r2SCAN run on Au2Na2P2S6 in C2 finished: ΔHf = -0.6 eV/atom
r2SCAN+rVV10 run on Pt2Te2Se in R-3m finished: ΔHf = -0.4 eV/atom
r2SCAN+rVV10 run on ordered Sr0.5Ca0.5SnBr4 in P2/m finished: ΔHf = -1.5 eV/atom
r2SCAN+rVV10 run on Ba2Cu2Te2S in C2/m finished: ΔHf = -1.3 eV/atom
r2SCAN run on Zr3AgS6 in R-3 finished: ΔHf = -1.6 eV/atom
r2SCAN+U run on MnCu2AsO6 in P1 finished: ΔHf = -1.3 eV/atom
r2SCAN run on IrZr3Sc3Te2 in P-62m finished: ΔHf = -0.8 eV/atom
r2SCAN run on Ga8NiY2 in P4/mmm finished: ΔHf = -0.5 eV/atom
r2SCAN run on NiCoZr3 in C2/m finished: ΔHf = -0.2 eV/atom
r2SCAN+U run on In2WO4 in P-3m1 finished: ΔHf = -1.6 eV/atom
r2SCAN+rVV10 run on PuCe3Cs3Se8 in R-3m finished: ΔHf = -1.9 eV/atom
r2SCAN+rVV10 run on PuKI6 in R-3 finished: ΔHf = -1.0 eV/atom
r2SCAN run on Ni5Zr3 in P4/mmm finished: ΔHf = -0.3 eV/atom
r2SCAN+U run on CaMnTiP3O12 in Cc finished: ΔHf = -2.8 eV/atom
r2SCAN run on La2Rh2Sb in P4/mbm finished: ΔHf = -0.9 eV/atom
r2SCAN+U run on VMnMg30O32 in P4/mmm finished: ΔHf = -3.0 eV/atom
r2SCAN+rVV10 run on C2H4CuN8O2 in P-1 finished: ΔHf = -0.1 eV/atom
r2SCAN run on TiTaFeRu in P4mm finished: ΔHf = -0.4 eV/atom
r2SCAN run on YSc2As in Cmcm finished: ΔHf = -0.9 eV/atom
r2SCAN run on BiIn2Ba6 in Immm finished: ΔHf = -0.6 eV/atom
r2SCAN+U run on Li2CuP2O7 in C2/c finished: ΔHf = -2.3 eV/atom
r2SCAN+rVV10 run on Pu2URb3Te6 in C2/m finished: ΔHf = -1.4 eV/atom
r2SCAN run on BiNi2As in Pbcm finished: ΔHf = -0.1 eV/atom
r2SCAN run on Ag2S in Cmcm finished: ΔHf = -0.1 eV/atom; vs observed: Ag2S (α): formation enthalpy = -32 kJ/mol (298 K)
r2SCAN run on Na3CaB2O6 in P-3m1 finished: ΔHf = -2.3 eV/atom
r2SCAN run on Al12IrY4 in Im-3m finished: ΔHf = -0.6 eV/atom
r2SCAN run on RhCoMgSi in F-43m finished: ΔHf = -0.5 eV/atom
r2SCAN run on Hf2FeNi9 in P4/mmm finished: ΔHf = -0.3 eV/atom
r2SCAN run on Bi2Co2Hf7 in Imm2 finished: ΔHf = -0.2 eV/atom
r2SCAN+rVV10 run on ZrAt2Br in Cmcm finished: ΔHf = -1.1 eV/atom
r2SCAN+rVV10 run on MgCd5As2Cl6 in P-3m1 finished: ΔHf = -1.1 eV/atom
r2SCAN run on InCo3Ti2 in P-3m1 finished: ΔHf = -0.3 eV/atom